Simulation summary

compound; system; method; remark; areal number density of film O to electrode Mo contacts [per nm²]; d_min(O_film–Mo_electrode) [Å]; avg. contact length, film O to electrode Mo [Å]; areal number density of film Hf to electrode Mo contacts [per nm²]; d_min(Hf_film–Mo_electrode) [Å]; avg. contact length, film Hf to electrode Mo [Å]
zero-bias MIM junction of FE Hf0.5Zr0.5O2(001) (Pca2_1) with Mo(110) on both sides; 8 cation planes thick, ordered alloy, bcc Mo strained to fit the film, abrupt single-domain model, polarization counted from cubic fluorite, with 1 O added for each outermost cation at its top interface, polarized away from the top interface, at the interface that the polarization points away from; r²SCAN+rVV10; not checked against measurements; 36.6; 1.97; 2.13; 8.8; 3.09; 3.49